First-principles data

Formula & Symmetry & Theory & Result \\
\hline
manganese iron fluoride (MnFeF5) & P-1 & r2SCAN+U & density 3.74 g/cm³; energy above competing phases 22 meV/atom \\
MnGeS3 & C2221 & r²SCAN & density 3.20 g/cm³; energy above competing phases 12 meV/atom; cohesive energy 3.87 eV/atom \\
strontium magnesium zinc phosphide (Sr2Mg3ZnP4) & P3m1 & LAK & density 3.19 g/cm³; energy above competing phases 1 meV/atom \\
lithium manganese telluride (LiMnTe2) & I-42d & r²SCAN & density 4.32 g/cm³; cohesive energy 2.95 eV/atom; states at Fermi level 0.404 per eV per atom \\
Al2Te2S & Cc & r2SCAN+rVV10 & density 3.84 g/cm³; energy above competing phases 22 meV/atom; cohesive energy 3.87 eV/atom \\
Fe3CoSb4 & P2/m & r²SCAN & density 8.21 g/cm³; energy above competing phases 126 meV/atom; cohesive energy 3.56 eV/atom; states at Fermi level 0.57 per eV per atom \\
sodium mercury arsenide (NaHgAs) & P21/m & r2SCAN+rVV10 & density 6.38 g/cm³; energy above competing phases 37 meV/atom; cohesive energy 1.95 eV/atom \\
AlPO3 & R3 & r²SCAN & density 2.21 g/cm³; cohesive energy 5.59 eV/atom \\
uranium titanium carbide (U2TiC2) & C2/m & r²SCAN & density 13.17 g/cm³; energy above competing phases 159 meV/atom; cohesive energy 6.55 eV/atom; states at Fermi level 0.82 per eV per atom \\
WNi3P5 & Pmn21 & r2SCAN+rVV10 & density 7.00 g/cm³; energy above competing phases 46 meV/atom; cohesive energy 4.99 eV/atom; states at Fermi level 0.32 per eV per atom \\
B5C36N5 & P1 & r²SCAN & density 2.17 g/cm³; energy above competing phases 49 meV/atom; cohesive energy 7.40 eV/atom \\
tungsten iron phosphide (WFe3P2) & Pmn21 & r²SCAN & density 9.88 g/cm³; energy above competing phases 42 meV/atom; cohesive energy 5.07 eV/atom; states at Fermi level 0.27 per eV per atom \\
HfMoCo5ZnGa2 & C2/m & r²SCAN & density 10.00 g/cm³; energy above competing phases 51 meV/atom; cohesive energy 4.47 eV/atom; states at Fermi level 0.36 per eV per atom \\
sodium chromium oxide (Na3CrO4) & Pnma & r2SCAN+U & density 2.60 g/cm³; energy above competing phases -12 meV/atom \\
Y2PtSe4 & P21/c & r2SCAN+rVV10 & density 7.20 g/cm³; energy above competing phases 55 meV/atom; cohesive energy 5.28 eV/atom \\
Sb2SiTe5 & P-1 & r2SCAN+rVV10 & density 5.84 g/cm³; energy above competing phases 16 meV/atom; cohesive energy 2.98 eV/atom; states at Fermi level 0.35 per eV per atom \\